rhombohedral Al2SrGeO6 (R-3); r2SCAN; net spin moment 0.00 μ_B/atom
ScGaS3 (P61); r2SCAN; net spin moment 0.00 μ_B/atom
PtS (P42/mmc); HSE06; net spin moment 0.00 μ_B/atom
monoclinic Cu4Ge11Te13 (Cm); r2SCAN; net spin moment 0.00 μ_B/atom
Cs5KTi2O7 (P-1); r2SCAN; net spin moment 0.00 μ_B/atom
LiNbO3-type ZnGeO3 (R3c); r2SCAN; net spin moment 0.00 μ_B/atom
rhombohedral VGa3O7 (R3m); r2SCAN; net spin moment 0.00 μ_B/atom
ZrHgTl6 (P4mm); r2SCAN; net spin moment 0.00 μ_B/atom
monoclinic ScY3Si4O14 (P2); r2SCAN; net spin moment 0.00 μ_B/atom
monoclinic CaGe5P6Se17S (Pc); r2SCAN+rVV10; net spin moment 0.00 μ_B/atom
tetragonal Zn2AgBO4 (I-42m); HSE06; net spin moment 0.00 μ_B/atom
tetragonal ZrSi (I41/amd); r2SCAN; net spin moment 0.00 μ_B/atom
rhombohedral Ti7ZrHg6Ba2O24 (R3); r2SCANh; net spin moment 0.00 μ_B/atom
orthorhombic MoMgO4 (Pna21); r2SCAN+U; net spin moment 0.00 μ_B/atom
Cu2Si3B2S10 (C222); r2SCAN; net spin moment 0.00 μ_B/atom
orthorhombic Al6Ni5O14 (Pmma); r2SCAN; net spin moment 0.00 μ_B/atom